First-principles data

ZrSSe/HfS2 heterobilayer | r2SCAN+rVV10 with HSE06 band edges | conduction-band offset (ZrSSe minus HfS2): -0.0775 eV
PtS2/In2Se3-tet heterobilayer | r2SCAN+rVV10 with HSE06 band edges | conduction-band offset (PtS2 minus In2Se3-tet): -0.251 eV
SnO on PtSTe | r2SCAN+rVV10 with HSE06 band edges | conduction-band offset (SnO minus PtSTe): 1.53 eV
MgAl2S4 on HfS2 | r2SCAN+rVV10 with HSE06 band edges | conduction-band offset (MgAl2S4 minus HfS2): 1.95 eV
InOBr/WSi2N4 heterobilayer | r2SCAN+rVV10 with HSE06 band edges | conduction-band offset (InOBr minus WSi2N4): -1.37 eV
W0.75Mo0.25S2/HfSe2 heterobilayer | r2SCAN+rVV10 with HSE06 band edges | conduction-band offset (W0.75Mo0.25S2 minus HfSe2): 0.819 eV
MoSe2/ZrNI heterobilayer | r2SCAN+rVV10 with HSE06 band edges | conduction-band offset (MoSe2 minus ZrNI): 0.401 eV
PtTeS/PdS2 heterobilayer | r2SCAN+rVV10 with HSE06 band edges | conduction-band offset (PtTeS minus PdS2): -1.06 eV
WSi2N4 on HfSSe | r2SCAN+rVV10 with HSE06 band edges | conduction-band offset (WSi2N4 minus HfSSe): 1.85 eV
GeI2/HfSSe heterobilayer | r2SCAN+rVV10 with HSE06 band edges | conduction-band offset (GeI2 minus HfSSe): 1.18 eV
WSeS/MoSeS heterobilayer | r2SCAN+rVV10 with HSE06 band edges | conduction-band offset (WSeS minus MoSeS): 0.346 eV
Sb2Te2Se/PtTeS heterobilayer | r2SCAN+rVV10 with HSE06 band edges (remark: unreliable, as it has next to no gap) | conduction-band offset (Sb2Te2Se minus PtTeS): 0.389 eV
SnSb2Te4/PtTeS heterobilayer | r2SCAN+rVV10 with HSE06 band edges (remark: unreliable, as it has next to no gap) | conduction-band offset (SnSb2Te4 minus PtTeS): 0.254 eV
GaS on GeSe | r2SCAN+rVV10 with HSE06 band edges | conduction-band offset (GaS minus GeSe): -0.344 eV
InSe on SnSe | r2SCAN+rVV10 with HSE06 band edges | conduction-band offset (InSe minus SnSe): -0.843 eV
CaI2/ZrS3 heterobilayer | r2SCAN+rVV10 with HSE06 band edges | conduction-band offset (CaI2 minus ZrS3): 2.18 eV
MoTeS/WTeSe heterobilayer | r2SCAN+rVV10 with HSE06 band edges | conduction-band offset (MoTeS minus WTeSe): -0.773 eV
GeH/BiBrTe heterobilayer | r2SCAN+rVV10 with HSE06 band edges | conduction-band offset (GeH minus BiBrTe): 1.37 eV
MoSTe on WSe2 | r2SCAN+rVV10 with HSE06 band edges | conduction-band offset (MoSTe minus WSe2): 0.207 eV
arsenene/PtO2 heterobilayer | r2SCAN+rVV10 with HSE06 band edges | conduction-band offset (arsenene minus PtO2): 0.964 eV
WTeS/WSSe heterobilayer | r2SCAN+rVV10 with HSE06 band edges | conduction-band offset (WTeS minus WSSe): -1.03 eV
SnS2/BiOI heterobilayer | r2SCAN+rVV10 with HSE06 band edges | conduction-band offset (SnS2 minus BiOI): -0.137 eV
WSTe/GeSe heterobilayer | r2SCAN+rVV10 with HSE06 band edges | conduction-band offset (WSTe minus GeSe): 0.140 eV
W0.5Mo0.5Te2/MoSeS heterobilayer | r2SCAN+rVV10 with HSE06 band edges | conduction-band offset (W0.5Mo0.5Te2 minus MoSeS): 0.630 eV
MoTeSe on PtTe2 | r2SCAN+rVV10 with HSE06 band edges | conduction-band offset (MoTeSe minus PtTe2): -0.175 eV
BiOCl/MoTe2 heterobilayer | r2SCAN+rVV10 with HSE06 band edges | conduction-band offset (BiOCl minus MoTe2): -0.950 eV
MoSe2 on WSe2 | r2SCAN+rVV10 with HSE06 band edges | conduction-band offset (MoSe2 minus WSe2): -0.294 eV
MgAl2S4/HfSeS heterobilayer | r2SCAN+rVV10 with HSE06 band edges | conduction-band offset (MgAl2S4 minus HfSeS): 1.82 eV
WTeS/TeO2 heterobilayer | r2SCAN+rVV10 with HSE06 band edges | conduction-band offset (WTeS minus TeO2): -1.41 eV
InOBr on WS2 | r2SCAN+rVV10 with HSE06 band edges | conduction-band offset (InOBr minus WS2): -0.467 eV
WTe2/MoTe2 heterobilayer | r2SCAN+rVV10 with HSE06 band edges | conduction-band offset (WTe2 minus MoTe2): 0.0901 eV
WSeTe on CdI2 | r2SCAN+rVV10 with HSE06 band edges | conduction-band offset (WSeTe minus CdI2): 0.388 eV